Simulation summary

At the DFT (LDA) level, antipolar orthorhombic (Pbca) Hf0.5Zr0.5O2 with Y on 6.25% of the cation sites, Sc on 6.25% of the cation sites and compensating vacancies on 3.12% of the O sites (stress-free, one quasi-random Hf14Zr14Y2Sc2O62 cell) (remark: not checked against measurements) shows a shortest edge of the pseudocubic cell of 5.008 Å, a middle edge of the pseudocubic cell of 5.045 Å and a longest edge of the pseudocubic cell of 5.174 Å.

At the DFT-PBEsol level, tetragonal-phase Hf₀.₅Zr₀.₅O₂ with space group P42/nmc (polar-phase (101) in-plane lattice, ε∥ = +2%, this phase in its lowest-energy epitaxial orientation, single quasirandom Hf₁₆Zr₁₆O₆₄ supercell) (remark: not checked against measurements; the tetragonal cell is distorted, and is tetragonal only on average) shows a shortest edge of the pseudocubic cell of 5.053 Å, a middle edge of the pseudocubic cell of 5.135 Å and a longest edge of the pseudocubic cell of 5.184 Å.

According to DFT (LDA), antipolar orthorhombic (Pbca) HfO2 with La on 3.12% of the cation sites, Al on 3.12% of the cation sites and compensating vacancies on 1.56% of the O sites (stress-free, one quasi-random Hf30LaAlO63 cell) (remark: not checked against measurements) has a shortest edge of the pseudocubic cell of 4.948 Å, a middle edge of the pseudocubic cell of 5.010 Å and a longest edge of the pseudocubic cell of 5.171 Å.

At the DFT (r2SCAN) level, t-phase Hf₀.₅Zr₀.₅O₂ (space group P42/nmc) with 6.25 cation% Al and 6.25 cation% Ta (polar-phase (001) in-plane lattice, ε∥ = -2%, this phase in its lowest-energy epitaxial orientation, single quasirandom Hf₁₄Zr₁₄Al₂Ta₂O₆₄ supercell) (remark: not checked against measurements; the tetragonal cell is distorted, and is tetragonal only on average) shows a shortest edge of the pseudocubic cell of 4.910 Å, a middle edge of the pseudocubic cell of 5.168 Å and a longest edge of the pseudocubic cell of 5.285 Å.

At the DFT (LDA) level, the P21/c monoclinic phase of Hf₀.₅Zr₀.₅O₂ with Ga dopants at 6.25% of cation sites and charge-neutralizing O vacancies at 1.56% of sites (σ = 0, single SQS configuration, Hf₁₅Zr₁₅Ga₂O₆₃) (remark: not checked against measurements) shows a shortest edge of the pseudocubic cell of 5.068 Å, a middle edge of the pseudocubic cell of 5.130 Å and a longest edge of the pseudocubic cell of 5.233 Å.

At the DFT (r2SCAN) level, Sc-doped antipolar orthorhombic Pbca Hf₀.₅Zr₀.₅O₂ with 6.25% Sc on the cation sites and 1.56% charge-compensating O vacancies on the O sites (polar-phase (001) in-plane lattice, ε∥ = -1%, this phase in its lowest-energy epitaxial orientation, single quasirandom Hf₁₅Zr₁₅Sc₂O₆₃ supercell) (remark: not checked against measurements) shows a shortest edge of the pseudocubic cell of 5.000 Å, a middle edge of the pseudocubic cell of 5.113 Å and a longest edge of the pseudocubic cell of 5.204 Å.

According to r²SCAN+rVV10, Pbca-phase ZrO₂:Ge (Ge on 3.12% of cation sites) containing uncompensated vacancies on 1.56% of O sites (σ = 0, single SQS configuration, Zr₃₁GeO₆₃) (remark: not checked against measurements) has a shortest edge of the pseudocubic cell of 5.027 Å, a middle edge of the pseudocubic cell of 5.098 Å and a longest edge of the pseudocubic cell of 5.268 Å.

According to DFT (r2SCAN), tetragonal (P42/nmc) ZrO₂:Mg with Mg at a cation-site fraction of 3.12% and compensating V_O at an O-site fraction of 1.56% (polar-phase (001) in-plane lattice, ε∥ = -1%, this phase in its lowest-energy epitaxial orientation, single quasirandom Zr₃₁MgO₆₃ supercell) (remark: not checked against measurements) has a shortest edge of the pseudocubic cell of 5.019 Å, a middle edge of the pseudocubic cell of 5.109 Å and a longest edge of the pseudocubic cell of 5.224 Å.

According to DFT (LDA), Ti-doped monoclinic ZrO₂ (P21/c) with 6.25% of cation sites substituted (polar-phase (001) in-plane lattice, ε∥ = +2%, this phase in its lowest-energy epitaxial orientation, single quasirandom Zr₃₀Ti₂O₆₄ supercell) (remark: not checked against measurements) has a shortest edge of the pseudocubic cell of 5.090 Å, a middle edge of the pseudocubic cell of 5.095 Å and a longest edge of the pseudocubic cell of 5.305 Å.

According to r²SCAN+rVV10, tetragonal (P42/nmc) Hf0.5Zr0.5O2 with Y on 12.5% of the cation sites and compensating vacancies on 3.12% of the O sites (clamped to the polar phase's (001) plane at +2% biaxial strain, in its own lowest orientation, one quasi-random Hf14Zr14Y4O62 cell) (remark: not checked against measurements; the tetragonal cell is distorted, and is tetragonal only on average) has a shortest edge of the pseudocubic cell of 5.069 Å, a middle edge of the pseudocubic cell of 5.181 Å and a longest edge of the pseudocubic cell of 5.360 Å.

According to DFT (LDA), Hf₀.₅Zr₀.₅O₂:Gd,Sc (P21/c monoclinic), Gd on 6.25% and Sc on 6.25% of cation sites, compensating vacancies on 3.12% of O sites (σ = 0, single SQS configuration, Hf₁₄Zr₁₄Gd₂Sc₂O₆₂) (remark: not checked against measurements) has a shortest edge of the pseudocubic cell of 5.121 Å, a middle edge of the pseudocubic cell of 5.151 Å and a longest edge of the pseudocubic cell of 5.268 Å.

According to DFT (r2SCAN), monoclinic (P21/c) Hf0.5Zr0.5O2 with Ga on 18.8% of the cation sites and compensating vacancies on 4.69% of the O sites (stress-free, one quasi-random Hf13Zr13Ga6O61 cell) (remark: not checked against measurements) has a shortest edge of the pseudocubic cell of 5.120 Å, a middle edge of the pseudocubic cell of 5.126 Å and a longest edge of the pseudocubic cell of 5.304 Å.

According to DFT (r2SCAN), tetragonal (P42/nmc) HfO₂:Mg with Mg at a cation-site fraction of 6.25% and compensating V_O at an O-site fraction of 3.12% (polar-phase (001) in-plane lattice, ε∥ = 0%, this phase in its lowest-energy epitaxial orientation, single quasirandom Hf₃₀Mg₂O₆₂ supercell) (remark: not checked against measurements; the tetragonal cell is distorted, and is tetragonal only on average) has a shortest edge of the pseudocubic cell of 5.035 Å, a middle edge of the pseudocubic cell of 5.069 Å and a longest edge of the pseudocubic cell of 5.220 Å.

According to DFT-PBEsol, tetragonal (P42/nmc) HfO₂ doped with 6.25 at.% Ti (cation basis) (polar-phase (001) in-plane lattice, ε∥ = -1%, this phase in its lowest-energy epitaxial orientation, single quasirandom Hf₃₀Ti₂O₆₄ supercell) (remark: not checked against measurements; the tetragonal cell is distorted, and is tetragonal only on average) has a shortest edge of the pseudocubic cell of 4.949 Å, a middle edge of the pseudocubic cell of 5.113 Å and a longest edge of the pseudocubic cell of 5.167 Å.

According to hybrid DFT (HSE06), tetragonal (P42/nmc) ZrO₂:Tm with Tm at a cation-site fraction of 18.8% and compensating V_O at an O-site fraction of 4.69% (σ = 0, single SQS configuration, Zr₂₆Tm₆O₆₁) (remark: not checked against measurements; the tetragonal cell is distorted, and is tetragonal only on average; nearer to cubic than to tetragonal) has a shortest edge of the pseudocubic cell of 5.135 Å, a middle edge of the pseudocubic cell of 5.135 Å and a longest edge of the pseudocubic cell of 5.141 Å.

According to r²SCAN+rVV10, Ce-doped monoclinic ZrO₂ (P21/c) with 6.25% of cation sites substituted (polar-phase (111) in-plane lattice, ε∥ = +3%, this phase in its lowest-energy epitaxial orientation, single quasirandom Zr₃₀Ce₂O₆₄ supercell) (remark: not checked against measurements) has a shortest edge of the pseudocubic cell of 5.027 Å, a middle edge of the pseudocubic cell of 5.181 Å and a longest edge of the pseudocubic cell of 5.385 Å.

At the DFT (r2SCAN) level, monoclinic (P21/c) HfO2 with Sc on 12.5% of the cation sites and Ta on 12.5% of the cation sites (stress-free, one quasi-random Hf24Sc4Ta4O64 cell) (remark: not checked against measurements) shows a shortest edge of the pseudocubic cell of 5.090 Å, a middle edge of the pseudocubic cell of 5.160 Å and a longest edge of the pseudocubic cell of 5.273 Å.

At the r²SCAN+rVV10 level, the P21/c monoclinic phase of Hf₀.₅Zr₀.₅O₂ with Zn dopants at 3.12% of cation sites and charge-neutralizing O vacancies at 1.56% of sites (polar-phase (001) in-plane lattice, ε∥ = -2%, this phase in its lowest-energy epitaxial orientation, single quasirandom Zr₁₆Hf₁₅ZnO₆₃ supercell) (remark: not checked against measurements) shows a shortest edge of the pseudocubic cell of 4.937 Å, a middle edge of the pseudocubic cell of 5.138 Å and a longest edge of the pseudocubic cell of 5.354 Å.

According to DFT (LDA), Hf₀.₅Zr₀.₅O₂:Ga (Pca2₁, 6.25% cation-site substitution, 1.56% of O sites vacant for charge balance) (polar-phase (001) in-plane lattice, ε∥ = -1%, this phase in its lowest-energy epitaxial orientation, single quasirandom Hf₁₅Zr₁₅Ga₂O₆₃ supercell) (remark: not checked against measurements) has a shortest edge of the pseudocubic cell of 4.936 Å, a middle edge of the pseudocubic cell of 5.046 Å and a longest edge of the pseudocubic cell of 5.133 Å.

According to DFT-PBEsol, Ti-doped Pbcn Hf₀.₅Zr₀.₅O₂ (6.25 cat.% Ti) (polar-phase (111) in-plane lattice, ε∥ = +3%, this phase in its lowest-energy epitaxial orientation, single quasirandom Hf₁₅Zr₁₅Ti₂O₆₄ supercell) (remark: not checked against measurements) has a shortest edge of the pseudocubic cell of 5.010 Å, a middle edge of the pseudocubic cell of 5.174 Å and a longest edge of the pseudocubic cell of 5.561 Å.

At the DFT (r2SCAN) level, tetragonal (P42/nmc) Hf₀.₅Zr₀.₅O₂:Er with Er at a cation-site fraction of 6.25% and compensating V_O at an O-site fraction of 1.56% (polar-phase (111) in-plane lattice, ε∥ = -2%, this phase in its lowest-energy epitaxial orientation, single quasirandom Hf₁₅Zr₁₅Er₂O₆₃ supercell) (remark: not checked against measurements; the tetragonal cell is distorted, and is tetragonal only on average) shows a shortest edge of the pseudocubic cell of 5.094 Å, a middle edge of the pseudocubic cell of 5.097 Å and a longest edge of the pseudocubic cell of 5.227 Å.

At the DFT (LDA) level, Sc-doped antipolar orthorhombic Pbca ZrO₂ with 6.25% Sc on the cation sites and 1.56% charge-compensating O vacancies on the O sites (polar-phase (111) in-plane lattice, ε∥ = +3%, this phase in its lowest-energy epitaxial orientation, single quasirandom Zr₃₀Sc₂O₆₃ supercell) (remark: not checked against measurements) shows a shortest edge of the pseudocubic cell of 5.058 Å, a middle edge of the pseudocubic cell of 5.104 Å and a longest edge of the pseudocubic cell of 5.252 Å.

At the DFT-PBEsol level, t-phase ZrO₂ (space group P42/nmc) with 3.12 cation% Ba and 6.25 cation% Ta (σ = 0, single SQS configuration, Zr₂₉Ta₂BaO₆₄) (remark: not checked against measurements; the tetragonal cell is distorted, and is tetragonal only on average) shows a shortest edge of the pseudocubic cell of 5.095 Å, a middle edge of the pseudocubic cell of 5.103 Å and a longest edge of the pseudocubic cell of 5.210 Å.

At the r²SCAN+rVV10 level, N-doped m-Hf₀.₅Zr₀.₅O₂ (P21/c), 3.12% of anion sites substituted, with 1.56% compensating O vacancies (σ = 0, single SQS configuration, Hf₁₆Zr₁₆O₆₁N₂) (remark: not checked against measurements) shows a shortest edge of the pseudocubic cell of 5.125 Å, a middle edge of the pseudocubic cell of 5.198 Å and a longest edge of the pseudocubic cell of 5.294 Å.